formula & case & method & remark & result \\
\hline
gas-phase dissociation HNsBu2 → NsBu2 + H & parent molecule: di-sec-butylamine & B2GP-PLYP-D3(BJ)//ωB97X-D3(BJ) & not checked against measurements & bond dissociation energy at 0 K 3.83 eV \\
amorphous Si3N4 surface with 4.3 NH2 nm⁻² and 4.3 NH nm⁻² & tricarbonyl(trimethylenemethane)ruthenium adsorbed on a full inhibitor layer of methanesulfonic acid (bound by MeSO3H + NH2* → CH3SO3* + NH3; 3.4 per nm²), less one molecule per cell,, in-plane cell area 1.16 nm² & HSE06-D3(BJ)//r2SCAN+rVV10 & not checked against measurements; one patch of a glass that a learned potential made; the slab has a lower form & molecular adsorption energy (negative if bound) -0.71 eV \\
Sc(N(CH3)2)3 adsorbed on Sc/Si-terminated ScSi(010) (axes c < a < b) & - & rev-vdW-DF2 & this method missed its lab check on binding energies; the program warned about an electronic state & harmonic free energy of adsorption at 10 Pa (200 °C) -2.28 eV; harmonic free energy of adsorption at 10 Pa (300 °C) -1.97 eV; harmonic free energy of adsorption at 10 Pa (400 °C) -1.65 eV \\
Si dangling bond (backed by two O and one Si) with added H near the interface of SiO2 on Si(111) & 1.4 Å from interface 1 on the amorphous SiO2 side & HSE06 hybrid DFT & one site in one model; a lower structure may be missing; this method missed its lab check & passivation reaction energy (negative if exothermic) exchanging atoms with H2 molecules (Fermi level at mid-gap of Si) -1.47 eV \\
reaction Si2* → 2 Si* on Si-terminated TaSi2(10-12) & - & harmonic transition-state theory on rev-vdW-DF2 & this method missed its lab check on barriers; the saddle has no imaginary mode on a rigid slab; the surface itself rearranges & log10 of the backward rate constant in s⁻¹ (300 °C, per site at unit coverages) 9.1 \\
bare Mo(110) surface & reaction HfCpCl3 → C5H4Cl3Hf* + H* (by C-H scission; HfCpCl3 = trichloro(cyclopentadienyl)hafnium), in-plane cell area 1.12 nm² & optB88-vdW//r2SCAN+rVV10 & not checked against measurements; other bonds change too & reaction energy (from the separated reactants to the adsorbed products, with the surface annealed) -3.04 eV \\
SiO2(101) surface (α-cristobalite) bearing 4.9 OH/nm² as single silanols & reaction O-H* + BBr3 → O-BBr2* + HBr (first ligand exchange), in-plane supercell area 1.63 nm² & HSE06-D3(BJ)//r2SCAN+rVV10 & r2SCAN+rVV10 missed its lab check on barriers & activation barrier (from the adsorbed state) 0.36 eV; transition-state energy (relative to the separated reactants) -0.56 eV; reverse barrier (from the adsorbed products) 0.68 eV; overall barrier (largest rise from any state to a later one, desorption included) 0.45 eV \\
gaseous B(NH2)2 & name: diamidoboron & ωB97M-V//ωB97X-D3(BJ) & - & B 2p share of the orbital emptied by vertical ionization 49 %; B 2s share of the orbital emptied by vertical ionization 25 %; H 1s share of the orbital emptied by vertical ionization 13 %; share of the orbital emptied by vertical ionization that lies outside the free atoms' occupied shells 8 %; root-mean-square radius of the orbital emptied by vertical ionization 1.4 Å \\